Calculated properties

Crystal & Space group & System & Method & Mean density of states in a window of roughly ±0.4 eV centred on E_F [states/eV per atom] \\
\hline
Co4NiSi10 & #2 & - & PBEsol & 0.290 \\
TaSi2 & #153 & Vac_Ta^0, periodic cell with 27 atoms & PBE & 0.298 \\